Cu3In2GaSe6 in C2, (001) surface, ending in CuInSe2 over CuSe, from the bulk band edges; DFT-r2SCAN; electron affinity (EA): 4.8 eV
(101) Sr2IrO4 surface in I4/mmm, outermost layer O, subsurface Sr; DFT-r2SCAN; workfunction: 3.8 eV
(001) Mg2HgZnSe4 surface in I-42m, outermost layer a half layer of HgZn, subsurface 2 Se, from the bulk band edges; r2SCAN+rVV10; electron affinity (EA): 4.6 eV
CoRu7 in P-6m2, neutral V_Ru center, 3k position, fractional coordinates 0.84, 0.16, 0.5, Ru-rich chemical potentials; DFT-r2SCAN; formation energy: 2.4 eV